a-InGaZnO4 cooled at a rate of 270 × 10¹² K/s, In atom (bonded to 5 O; 3.79 Å from the defect) at interstitial H (charge -1; as a hydroxyl; nearest metals Ga at 2.5 Å, Zn at 2.6 Å, Ga at 2.6 Å, In at 2.8 Å and Ga at 3.0 Å)
functional: LAK on r²SCAN geometries
remark: such values missed their lab check, which had only other elements; a learned potential made the glass; metals trap two of the electrons, and in HSE06 such forms are almost never as stable as charge +1; includes a lasting rearrangement of the glass
¹¹⁵In C_Q: 387 MHz